Simulation summary

| Compound | Space group | Functional | Compression modulus [GPa] |
|---|---|---|---|
| HfNbMn₂ | No. 139 | r2SCAN | 116 |